{"compound": "Cs₄GeSe₄", "space_group": "P4₂/nmc", "method": "r2SCAN+rVV10", "electric field gradient V_zz at Cs [×10²¹ V/m²]": 5.37, "EFG asymmetry parameter η at the Cs site": 0.91, "unsigned quadrupole coupling constant (QCC) of Cs [MHz]": 0.445, "position of the highest-frequency peak in the cesium NQR spectrum [MHz]": 0.087, "electric field gradient V_zz at Ge [×10²¹ V/m²]": 0.87, "EFG asymmetry parameter η at the Ge site": 0.00}